Within hybrid DFT (HSE06), Zn at the Mg position in B1 MgO (charge +1, spin 1/2, about D2h symmetry, nucleus: Mg with 6 O at 2.07 to 2.13 Å, 2.13 Å from the atom with the most spin, mean of 4 alike) (remark: the isotropic part lacks core polarization) is found to have a ²⁵Mg principal hyperfine coupling constant of smallest magnitude of 0.97 MHz, an intermediate-magnitude principal value of the ²⁵Mg hyperfine tensor of 1.10 MHz and a principal value of A(²⁵Mg) with the greatest magnitude of 1.24 MHz.